Calculated properties

Task: estimate the HSE06 result for Zr substituting for Ti (next to 6 N) in Ti5Al2CN2 (R-3m) (1 in 20).
Answer: N(E) within ~0.4 eV of E$_{F}$ 0.337 states/eV per atom

Task: estimate the r²SCAN result for a neutral Ga-on-Hf antisite (4-fold site) in Hf6ZnGa2 (P-62m) (27-atom cell).
Answer: N(E) within ~0.4 eV of E$_{F}$ 0.739 states/eV per atom

Q: What does vdW-DF3-opt1 give for zinc-site lithium (LiZn) (site 2 of 3) in tetragonal Ba$_{2}$Zn$_{4}$In$_{3}$Sn (P$\bar{4}$m2) (1 in 16)?
A: The N(E) within ~0.4 eV of E$_{F}$ is 0.444 states/eV per atom.

Q: What does MS-B86bl give for beryllium-site arsenic (AsBe) in hexagonal Be$_{2}$Hf (P6/mmm) (1 in 24)?
A: The N(E) within ~0.4 eV of E$_{F}$ is 0.488 states/eV per atom.